Calculated properties

With harmonic transition-state theory on RPBE//rev-vdW-DF2, we obtain for the reaction Ti(N(CH3)2)(NH2)* → Ti(N(CH3)2)(NH)* + H* on N/Ti-terminated TiN(100) (remark: the barrier may be too low, as DFT didn't follow the whole path) a base-10 logarithm of the forward reaction rate constant in s⁻¹ at 200 °C of 5.3, a base-10 logarithm of the forward reaction rate constant in s⁻¹ at 300 °C of 6.6, a base-10 logarithm of the forward reaction rate constant in s⁻¹ at 400 °C of 7.6 and a 300 °C reverse rate constant per site at unit coverages, log10(k/s⁻¹) of 10.7. Calculations on SnPdCa (Pnma, No. 62) (crystal structure from r2SCAN, cell edges b, a, c in order of increasing length) with HSE06 yield a specific Sharvin conductance, (111) plane of 0.380 ×10¹⁵ S/m². With r2SCAN+rVV10, we obtain for the reaction HfCp2Cl2 → Hf(C5H5)2Cl* + Cl* (HfCp2Cl2 = dichlorobis(cyclopentadienyl)hafnium) at a full inhibitor layer of butanethiol (bound by BuSH → C4H9S* + ½ H2; 5.7 per nm²), less one molecule per cell, on bare Ru(0001) (1.57 nm² cell) (remark: not checked against measurements; its electronic state is in doubt) a saddle-point energy relative to the isolated reactants of 1.72 eV, an activation energy from the adsorbed state of 2.33 eV and a change in transition-state energy due to the inhibitor (inhibited − uninhibited, most favorable site on each) of 3.97 eV. Calculations on (In, F) co-substituted perovskite SrTiO3 (1 In on Ti sites and 1 F on O sites per 8 formula units) (lowest in energy of the arrangements tried, cell shape and volume relaxed, space group P1) with r2SCAN+rVV10 (remark: not checked against measurements) yield a mean bond distance around Sr of 2.717 angstrom, a shortest Sr–ligand distance of 2.484 angstrom, an effective co-ordination number of strontium of 10.5, a greatest distance of any Sr atom from its ideal site of 0.15 angstrom, a mean bond distance around Ti of 1.946 angstrom and a shortest Ti–ligand distance of 1.789 angstrom. Calculations on a shorted FeCAP made of (001)-oriented Pca21 Hf0.5Zr0.5O2 and (111)-oriented, titanium-terminated TiN electrodes (8 cation planes thick, ordered alloy, rock-salt TiN strained to fit the film, abrupt single-domain model, polarization counted from cubic fluorite, with 1/6 O added for each outermost cation at its top interface, polarized away from the top interface, at the interface that the polarization points away from) with r2SCAN+rVV10 (remark: not checked against measurements; the film became distorted at an interface) yield a number of contacts per unit area between film Hf and electrode Ti atoms of 12.6 per nm², a shortest contact distance between film Hf and electrode Ti atoms of 2.94 angstrom and a ⟨d⟩ of Hf(film)–Ti(electrode) contacts of 3.42 angstrom. Calculations on oxygen interstitial (O_i) in a-In-Ga-Zn-O with In:Ga:Zn = 1:1:4 (at a site where it rests at charge 0 as a peroxide ion, with O bonded to Zn at 2.09 Å, Zn at 2.48 Å, In at 2.58 Å, and O bonded to Zn at 2.07 Å, In at 2.20 Å, In at 2.23 Å) with HISS (remark: a learned potential made the glass; not checked against measurements, and a related check on crystals missed; one site in one model) yield a (0/2−) charge transition level below the CBM of 1.42 eV and a (0/2−) charge transition level above the VBM of 1.86 eV. With r2SCAN, we obtain for an In atom (bonded to 5 O; 3.85 Å from the defect) at interstitial H (charge +1; as a hydroxyl; nearest metals In at 2.6 Å, In at 2.7 Å, In at 2.8 Å, Ga at 3.0 Å and In at 3.2 Å) in amorphous In-Ga-Zn-O (In:Ga:Zn = 10:1:1) (remark: such values missed their lab check, which had only other elements; a learned potential made the glass; the sign means little, as η is near 1) a ¹¹⁵In nuclear quadrupole coupling constant (C_Q) of 318 MHz and an asymmetry parameter η of the electric field gradient tensor of 0.91. Calculations on wurtzite Al0.67Sc0.33N alloyed with Be at 4.17% of the metal sites and O at 4.17% of the non-metal sites (zero pressure, one Al30Sc16Be2N46O2 SQS, single-domain state) with LDA (remark: the same calculation in r2SCAN+rVV10 missed its lab check) yield a piezoelectric coefficient d33 of 34.2 pm/V, a piezoelectric coefficient d31 of -11.7 pm/V, a piezoelectric coefficient d15 of -2.2 pm/V and a thin-film piezoelectric coefficient d33,f along c, substrate-clamped of 17.16 pm/V. Calculations on an unsupported (110) nanosheet comprising 8 cationic layers of orthorhombic Pca21-HfO2 (polar axis along c, 1 O replaced by NH on each surface per 36 Å² cell) with r2SCAN+rVV10 (remark: not checked against measurements; sensitive to the arrangement of H; the k-mesh can miss a band edge) yield an Eea relative to the bulk conduction-band edge (mean of both sides) of 1.14 eV. Calculations on the reaction HCl(g) → HCl(surface, split or whole) on hydroxylated bixbyite In2O3(111), with 3.4 bridging OH per nm², after adsorbing 1.1 HCl per nm² (1.78 nm² cell) with HSE06//r2SCAN+rVV10 (remark: not checked against measurements; a rebuilt layer, which a real surface needn't reach) yield a mean reaction energy between zero coverage and this coverage of -1.88 eV and an avg. reaction energy, initial coverage 0.6 nm⁻², final coverage as stated of -1.88 eV. Calculations on the aqueous cleavage of the Si-N bond of Si(CH2SiH3)(OH)2-NHSiH3 (a cluster model of SiCN) by HF2⁻ (3 further explicit waters, etchant at 1 mol/L, associative path) with ωB97M-V/SMD//B3LYP-D4 (remark: this method missed its lab check; the change with temperature is unreliable; ωB97M-V's Si-N barriers are far below those from measured etch rates) yield a Gibbs free energy barrier at 80 °C (largest rise from the reactants or any preceding minimum) of 75.2 kJ mol⁻¹ and a log10 k (Eyring, per bond, k in s⁻¹, 80 °C, 1 M etchant) of 1.7. Calculations on oxygen vacancy in amorphous gallium–zinc oxide (Ga:Zn atomic ratio 5:1) (EF at CBM, ½O2 as reference state, 174-atom structure no. 3) with HISS (remark: a learned potential made the glass; not checked against measurements; corrected for the glass's own relaxation) yield a ΔEf of the most stable configuration among the sites, q = +2 of 4.05 eV. Calculations on the cleavage of the Si–O bond in the borosilicate glass model cluster SiF3–OB(OH)2 by aqueous F⁻ (associative pathway, 3 additional explicit waters, etchant concentration 1 mol/L) with r2SCAN-D4/SMD//B3LYP-D4 (remark: this method missed its lab check) yield a Gibbs free energy barrier at 25 °C (largest rise from the reactants or any preceding minimum) of 25.5 kJ mol⁻¹ and a log10 k (Eyring, per bond, k in s⁻¹, 25 °C, 1 M etchant) of 8.3. With LDA, we obtain for polar orthorhombic (Pca21) Hf0.5Zr0.5O2 with Sc on 6.25% of the cation sites and compensating vacancies on 1.56% of the O sites ((111)-oriented film, ε = +2% (biaxial), one Hf15Zr15Sc2O63 special quasirandom structure, monodomain, x1 along the long cell axis, x3 along P referenced to fluorite) (remark: not checked against measurements) an elastic stiffness constant C44 of 76 GPa, an elastic stiffness constant C55 of 70 GPa and an elastic stiffness constant C66 of 107 GPa. With B2GP-PLYP-D3(BJ)//ωB97X-D3(BJ), we obtain for gaseous Si(tBu)Cl2 (name: (tert-butyl)dichlorosilicon) (remark: not checked against measurements) an ionisation energy (vertical) of 8.04 eV, an adiabatic ionisation potential (AIP) of 6.99 eV, a vertical first electron affinity of 1.29 eV and a vertical detachment energy of the anion of 2.86 eV. Calculations on (0001)-oriented wurtzite-type AlN between Ru(0001) electrodes at zero bias (12 cation planes thick, hcp Ru strained to fit the film, abrupt single-domain model, planes counted from the interface that the polarization points away from) with r2SCAN+rVV10 (remark: not checked against measurements) yield a plane-resolved DOS at E = EF in cation plane no. 7 of 5.9e-07 per eV per cation, a plane-resolved DOS at E = EF in cation plane no. 8 of 5.7e-06 per eV per cation, a plane-resolved DOS at E = EF in cation plane no. 9 of 2.4e-05 per eV per cation, a plane-resolved DOS at E = EF in cation plane no. 10 of 0.00036 per eV per cation, a plane-resolved DOS at E = EF in cation plane no. 11 of 0.0034 per eV per cation and a plane-resolved DOS at E = EF in cation plane no. 12 of 0.0099 per eV per cation. Calculations on an isolated [110] wire in vacuum, 0.47 nm in diameter, of MoSi2 (I4/mmm, No. 139) (wire stoichiometry Mo2Si4, 6 atoms in the 1D unit cell, temperature 300 K, axial current flow) with RPBE on rescaled r2SCAN geometries (remark: not checked against measurements; partly reconstructed from the ideal cut; functionals differ widely on its moments; its moments gain little, and may vanish with more k-points; very sensitive to the Fermi level) yield a ballistic conductance of 1.77 G₀, an area-normalized ballistic conductance of 0.762 ×10¹⁵ S/m², a conductance per unit cross section relative to bulk in the ballistic limit of 6.58 and a fraction of bulk conductivity at the same constant scattering time of 5.17. Calculations on a Zn atom (bonded to 4 O; 2.60 Å from the defect) at interstitial H (charge -1; as a hydroxyl; nearest metals Zn at 2.3 Å, Ga at 2.3 Å, Zn at 2.6 Å, Zn at 2.7 Å and In at 2.7 Å) in amorphous In-Ga-Zn oxide (In:Ga:Zn = 4:2:3) with r2SCAN (remark: such values missed their lab check; a learned potential made the glass; metals trap two of the electrons, and in HSE06 such forms are almost never as stable as charge +1) yield a ⁶⁷Zn NQCC (C_Q) of -25.6 MHz and an asymmetry parameter η of the electric field gradient tensor of 0.75. With LAK ΔSCF on r2SCAN geometries, we obtain for a Hf atom (bonded to 6 O at 2.04 to 2.43 Å; 3.2 Å into the amorphous HfO2 from the electrode's outer plane) in a stack of metal-insulator-metal stack (amorphous HfO2, W(110) electrodes, O excess of 6.2 atoms/nm²) (remark: atoms' shifts narrowly missed their lab check; one small model of the interface; the stack has a lower, rebuilt form; a final state screened by an electron from the metal, up to 1 eV under the poorly screened one; the oxide's binding energies are probably too high) a Hf 4f binding energy relative to gas-phase HfF4 (solid referenced to the Fermi level, gas to the vacuum level) of -8.14 eV. With ωB97X-D3(BJ), we obtain for the gas-phase protolysis MoCp(CO)2(NO) + N2H4 → Mo(NH2NH)(CO)2(NO) + CpH a reacting Mo-C bond length in reactant 1 of 2.34 angstrom, a Mayer bond order of the reacting Mo-C bond in the first reactant of 1.78, a Hirshfeld atomic charge on molybdenum in reactant 1 of 0.36 e, a H–N interatomic distance for the bond undergoing reaction in the second reactant of 1.02 angstrom and a H-N Mayer BO (reacting bond, reactant 2) of 0.99. Calculations on interstitial H in rutile (TiO2) (charge 0, spin 1/2, about C1 symmetry, nucleus: Ti with 6 O at 1.90 to 2.01 Å, 3.56 Å from the atom with the most spin) with HSE06 (remark: hardly checked against measurements for such a metal; the orbital term is left out, and may be large) yield a dipolar hyperfine constant T for ⁴⁷Ti (A∥ = a_iso + 2T) of -0.45 MHz. With r2SCAN, we obtain for an In atom (neighbours O at 2.11, 2.17, 2.20, 2.25 and 2.30 Å; H at 1.92 Å; nearest metal Ga at 3.11 Å; 1.92 Å from the defect) at an O vacancy holding one H (charge +1; as H on metal; the missing O was bonded to 3 In and 1 Ga; nearest metals In at 2.2 Å, Ga at 2.3 Å, In at 2.3 Å, In at 2.7 Å and Ga at 3.6 Å) in amorphous InGaZnO4 (remark: such values missed their lab check, which had only other elements; a learned potential made the glass) a ¹¹⁵In nuclear quadrupole coupling constant (C_Q) of 150 MHz and an asymmetry parameter η of the electric field gradient tensor of 0.52. With CCSD(T)//ωB97X-D3(BJ), we obtain for gaseous TaFCl2 (name: dichlorofluorotantalum) (remark: not checked against measurements; a ground state's spin is unsure) an ionisation energy (vertical) of 7.87 eV, an adiabatic ionisation potential (AIP) of 7.79 eV, a vertical first electron affinity of 1.07 eV and an EA (adiabatic) of 1.25 eV. With scalar-relativistic Hartree-Fock, we obtain for a neutral Fe atom interacting with a neutral Ru atom in vacuum (lowest-lying state found, measured from the free-atom dissociation limit) (remark: not checked against measurements) an E_int at R = 2 Å of 2.363 eV. With PBEsol on rescaled r2SCAN geometries, we obtain for the P–vacancy complex in Rh (Fm-3m, No. 225) (relative to the vacancy-free host, P adjacent to 12 Rh, PH3 as P source and H2 as by-product) (remark: not checked against measurements; it has a very soft mode at the vacancy, so its vibrations are rough) a solution energy including r2SCAN zero-point energy of -0.69 eV. With ωB97M-V//ωB97X-D3(BJ), we obtain for the gas-phase dissociation Fe(dmbd)⁺ → Fe + dmbd⁺ (dmbd: 2,3-dimethylbutadiene) (remark: not checked against measurements) a dissociation energy at 0 K of 3.12 eV. Calculations on the reaction Mo(cht)(CO)3 → C10H7MoO3* + H* (by C-H scission; Mo(cht)(CO)3 = tricarbonyl(cycloheptatriene)molybdenum) at a full inhibitor layer of acetylacetone (enol) (bound by Hacac → C5H7O2* + ½ H2; 2.7 per nm²) on bare W(110) slab (supercell area of 1.48 nm²) with r2SCAN+rVV10 yield a reacting C···H separation at the transition state of 1.92 angstrom, a reacting H···W separation at the transition state of 1.90 angstrom and a reacting C···W separation at the transition state of 3.03 angstrom. Calculations on a Ti dopant on a W site in WSi2 (I4/mmm, No. 139) with r2SCAN (remark: not checked against measurements; may not be converged with the cell's size) yield a solution energy of Ti relative to bulk Ti and bulk W of -0.31 eV. Calculations on the gas-phase reaction e + ZrCl4(PH3) → ZrCl3(PH3) + Cl⁺ + 2e with B2GP-PLYP-D3(BJ)//ωB97X-D3(BJ) (remark: not checked against measurements) yield a thermodynamic threshold (T = 0 K) of 17.66 eV. Calculations on the reaction [C3H4F3S]* + MoCl5 → Cl* + [C3H4F3S]MoCl4 at a full inhibitor layer of CF3C2H4SH (bound by CF3C2H4SH + OH* → C3H4SF3* + H2O; 2.7 per nm²), less one molecule per cell, on OH-terminated amorphous Al2O3 (7.2 OH nm⁻²) (in-plane cell area 1.11 nm², pressure of the gas 10 Pa) with transition-state theory on optB88-vdW//r2SCAN+rVV10 (remark: not checked against measurements; from a constrained structure, not a true saddle; one patch of a glass that a learned potential made; the products lie above the transition state; the slab has a lower form; with estimated vibrations) yield a common logarithm of the net per-site reaction rate in s⁻¹ at 250 °C, competition from other reactions ignored of 4.1, a common logarithm of the net per-site reaction rate in s⁻¹ at 400 °C, competition from other reactions ignored of 4.1 and a common logarithm of the net per-site reaction rate in s⁻¹ at 550 °C, competition from other reactions ignored of 4.0. With RPBE on r2SCAN geometries, we obtain for vacancy-mediated migration of Si in MoN (Pnma, No. 62) (replacing molybdenum, paired with a molybdenum vacancy, with b < c < a) (remark: not checked against measurements; the perfect host can distort, which makes this less sure; a structure wasn't relaxed in its final electronic state; activation energies built on it missed their lab check) a migration energy along [010] of 3.12 eV, an upper bound on the migration barrier for three-dimensional diffusion of 3.33 eV and a peak energy of the highest impurity–vacancy exchange step, measured from the most strongly bound impurity–vacancy pair of 3.12 eV. Calculations on a Co dopant on a Sc site in ordered Sc0.125Al0.875N (Cm, No. 8) (alloy with ordered site occupancies) with HSE06 (remark: this method missed its lab check) yield a max. stable charge state q of 2 e and a lowest stable net charge of -1 e.